Calculated properties

When a vacuum-separated ZrO2 (100) slab containing 6 cation planes and constructed from the non-centrosymmetric orthorhombic structure (space group Pca2_1) (polar axis c, 1×2 cell, bare, doped with 2 Dy for Zr and 1 O vacancy per 51 Å² cell, dopants in the middle layers) is calculated with r2SCAN on r2SCAN+rVV10 geometries (remark: not checked against measurements; the doped film is only metastable; includes a rearrangement of a face), the solution energy per Dy, taking up bixbyite Dy2O3 and giving off monoclinic ZrO2 is 0.635 eV per Dy and the unsigned change in vacuum-level step relative to the undoped film is 0.32 eV.
When a vacuum-separated Hf0.5Zr0.5O2 (100) slab containing 6 cation planes and constructed from the non-centrosymmetric orthorhombic structure (space group Pca2_1) (polar axis c, Hf and Zr in alternate planes, 1×2 cell, bare, doped with 2 Dy for Hf and 1 O vacancy per 51 Å² cell, dopants in the middle layers) is calculated with r2SCAN on r2SCAN+rVV10 geometries (remark: not checked against measurements; the doped film is only metastable; includes a rearrangement of a face), the solution energy per Dy, taking up bixbyite Dy2O3 and giving off monoclinic HfO2 is 0.599 eV per Dy.